gas-phase dissociation GaMe2(OtBu)⁺ → GaMe(OtBu) + CH3⁺ by ωB97M-V//ωB97X-D3(BJ) (remark: not checked against measurements) → E_diss at 0 K 4.41 eV